First-principles data

α-quartz SiO2 (P3_221), B_Si center, charge 0, spin 1/2, about C1 symmetry, nucleus: Si with 4 O at 1.60 to 1.66 Å, 1.66 Å from the atom with the most spin by HSE06 -> N↑ − N↓ in the atom's Voronoi cell -0.002 electrons, integrated s spin density inside the atomic PAW sphere -0.005 electrons, spin-up minus spin-down p occupation in the atom's PAW sphere -0.009 electrons, d-projected spin magnetization within the atom's PAW sphere 0.004 electrons